First-principles data

formula & symmetry & case & functional & surface energy per unit area [J m-2] \\
\hline
orthorhombic lanthanum copper oxide La2CuO4 & No. 64 & (100) surface & r2SCAN & 1.02 \\